| crystal | system | method | surface energy γ relative to the bulk crystal and gas-phase H$_{2}$ [J/m^2] |
|---|---|---|---|
| (110)-oriented zincblende SiGe surface | 21.8 Å film, hydrogen-capped | MACE-MPA-0 (machine-learned potential) | 0.155 |
| (110)-oriented 3C-silicon carbide surface | 18.6 Å film, hydrogen-capped | DFT (PBE) | -0.101 |